ordered HgS0.5Se0.5 in No. 156, neutral S vacancy (V_S), 36-site supercell, all Δμ = 0 relative to the elemental phases; PET-MAD-S 1.6 (machine-learned potential); E_form: 1.29 eV